Simulation summary

gas-phase reaction cyclo[C(CH2CH3)(SiH3)CHCHCHCH] → EtCp + SiH3 / a collision-limit estimate on PBE0-D3(BJ) with Lindemann falloff (remark: not checked against measurements) / log10(k_max / s⁻¹) at 300 °C in 100 Pa N2, with k_max an upper bound on the rate constant -5.0
bare TiN(100) slab, reaction Ru(C6H6)(chd) → Ru(chd)* + C6H6* (Ru(C6H6)(chd) = (benzene)(1,3-cyclohexadiene)ruthenium) at a full inhibitor layer of acetic acid (bound by AcOH → C2H3O2* + ½ H2; 5.6 per nm²), less one molecule per cell,, 1.78 nm² supercell / rev-vdW-DF2//r2SCAN+rVV10 (remark: not checked against measurements; its electronic state is in doubt) / reaction energy with the products still adsorbed, referenced to the separated reactants -0.67 eV
Ga–Rh pair (neutral atoms, isolated), lowest electronic state found, relative to the separated-atom limit / scalar-relativistic Hartree-Fock (remark: not checked against measurements) / interaction energy at a separation of 0.3 Å 8760.8 eV / interaction energy at a separation of 0.35 Å 5870.1 eV / interaction energy at a separation of 0.4 Å 4074.2 eV / interaction energy at a separation of 0.45 Å 2941.7 eV / interaction energy at a separation of 0.5 Å 2128.8 eV / interaction energy at a separation of 0.6 Å 1111.5 eV
amorphous Ta2O5 with 4.7 OH per nm², HfCl4 adsorbed on a full inhibitor layer of bis(dimethylamino)dimethylsilane (bound by SiMe2(NMe2)2 + H* → SiC4H12N* + C2H7N; 3.1 per nm²), 1.27 nm² cell / transition-state theory on ωB97M-V//r2SCAN+rVV10 (remark: not checked against measurements; one patch of a glass that a learned potential made; the slab has a lower form; with estimated vibrations) / log10 k_des (k_des in s⁻¹) for desorption of the intact molecule at 150 °C 12.0 / log10 k_des (k_des in s⁻¹) for desorption of the intact molecule at 250 °C 12.9
bixbyite-structure In2O3(111) surface hydroxylated with 3.4 bridge-bonded OH per nm², reaction O-H* + O-GaMe2* → (O)2GaMe* + CH4 (later ligand exchange; following O-H* + GaMe3 → O-GaMe2* + CH4; the grafted Ga is bonded to one O and one OH of the surface), 1.78 nm² surface cell / r2SCAN+rVV10 (remark: this method missed its lab check on barriers; a lower path may exist; may be largely strain) / activation energy E_a 1.50 eV / reverse barrier from the adsorbed products 0.59 eV
Al(C2H5)F2* fragmentation step giving AlF2* + C2H5* on a NiAl(110) slab with an Al/Ni mixed termination / harmonic transition-state theory on RPBE//rev-vdW-DF2 / log10 of the forward rate constant in s⁻¹ at 200 °C 3.3 / log10 of the forward rate constant in s⁻¹ at 300 °C 4.9 / log10 of the forward rate constant in s⁻¹ at 400 °C 6.1 / log10 of the reverse rate constant in s⁻¹ at 300 °C, per site at unit coverages 9.8 / log10 of the probability of reaction per surface impingement from the gas at 300 °C -5.1
RhSi (P213, #198), random vacancies on the Rh sublattice, Rh-site fraction 12%, overall site fraction 6.2/100, no phonons, direction-averaged / LDA + Kubo-Greenwood on PBEsol geometries (remark: not checked against measurements; the true value may be far higher, owing to localization; may be somewhat high, as the method gives the perfect crystal a resistivity too; the host has few or slow carriers, so it may be off severalfold) / residual resistivity ρ_0 338 μΩ cm / residual resistivity per unit defect concentration 54 μΩ cm per % of sites
wz-AlN:Mg,Ta with 25% Mg and 12.5% Ta as percentages of all cation sites, (0001) film, equibiaxial strain +1%, one SQS realization, cell contents Al30Mg12Ta6N48 / LDA (remark: the same calculation in HSE06 missed its lab check) / calculated band gap (counting any defect levels) 1.6 eV
w-ZnO:Be with Be at 8.33% of cation sites, (0001) film, equibiaxial strain -1%, one SQS realization, cell contents Zn44Be4O48 / r2SCAN+rVV10 (remark: not checked against measurements) / static dielectric constant perpendicular to c at fixed strain 8.46 / static k value along c at fixed strain 9.22
a-InGaZnO4, O atom (neighbours Ga at 1.85 Å (which has 4 O), Zn at 1.97 Å (4 O), Zn at 1.98 Å (4 O); 6.16 Å from the defect) at an O vacancy holding one H (charge 0; as H on metal; the missing O was bonded to 3 In and 1 Zn; nearest metals In at 2.1 Å, Zn at 2.3 Å, In at 2.5 Å, In at 2.8 Å and Ga at 3.0 Å) / r²SCAN (remark: a learned potential made the glass; this form is never the stable one in HSE06) / s-orbital spin population in the atom's PAW sphere 0.008 electrons / p contribution to the atom's net spin in its projector augmented-wave (PAW) sphere 0.054 electrons
Cl-covered RuAl(110) at a coverage of 12.0 Cl atoms/nm², starting from the clean surface, 1.00 nm² surface cell / r2SCAN+rVV10 (remark: a rebuilt layer, which a real surface needn't reach; from a provisional projection; r2SCAN+rVV10's magnetism here may be an artefact) / mean ICOHP of the intact Al–Ru back bonds before modification, for surface Al bonded to 1 Cl of the added atoms -1.88 eV / average Al-Ru back-bond ICOHP after surface modification (unbroken bonds, surface Al with 1 added Cl) -1.78 eV
V_O + F near the interface of a-SiO2 on a-InGaZnO4, 6.4 Å into the a-InGaZnO4 from interface 1 / r²SCAN (remark: one site in one model; a nearby site is lower; a lower state of another sort isn't counted; a lower structure may be missing; not checked against measurements) / fluorine binding energy (positive when bound, relative to the free atom) for E_F at the top of the valence band of amorphous InGaZnO4 4.02 eV / energy required to remove the F atom to a free atom, with the Fermi level at midgap of amorphous InGaZnO4 4.78 eV / E_b(F) at E_F = E_C of a-InGaZnO4 (vs. free F atom, E_b > 0 means bound) 5.53 eV
monoclinic ZrO2, point defect H_i, spin state with total moment 1 μB for defect charge 0 and 0 μB for defect charge -1, metastable form of the defect at charge 0 / HSE06 (remark: one charge is never the lowest (negative U)) / mass-weighted displacement ΔQ between charge states 0 and -1 2.88 amu^½ Å / maximum displacement of any atom between the q = 0 and q = -1 geometries 0.59 Å
wurtzite Al0.75Sc0.25N with P on 4.17% of the anion sites, stress-free, one quasi-random Al36Sc12P2N46 cell / HSE06 / static dielectric constant perpendicular to c at fixed strain 9.42 / static k value along c at fixed strain 12.31
Mo(CO)3* dissociation into Mo(CO)2* and CO* on Mo(110) / optB88-vdW//rev-vdW-DF2 (remark: this method puts whole depositions too far uphill) / ΔE_r (each adsorbed species calculated separately) 0.32 eV
amorphous Al2O3 surface with OH at an areal density of 7.2 nm⁻², surface O atom (bonded to 2 H and Al; donating an H bond to I; 0.1 Å below the adsorbate-free surface's top heavy atom) beside reacted HI (split into I (with no bond to the surface) and H (on O)), coverage = 0.90/nm2 / PBEsol ΔSCF on r2SCAN+rVV10 geometries (remark: its lab check passed, but had no case like this; one small patch, and a learned potential made the glass; the surface is metastable, as it has a lower form; other products may be lower) / oxygen 1s ionisation energy referred to the adsorbate-free surface's vacuum level after calibration against a single measured line 539.29 eV / O 1s CLS relative to the substrate component 3.25 eV